DFT results

HSE06 run on Hg2InAlCl4 in Cm, Ga substituting for In, 1 in 4 finished: calculated widest gap near the Fermi level = 1.481 eV, calculated gap between filled and empty levels = 1.481 eV
DSH run on rhombohedral MgVI4 in R-3m finished: calculated widest gap near the Fermi level = 4.985 eV, calculated gap between filled and empty levels = 4.985 eV, largest spin moment on one atom = 2.860 μB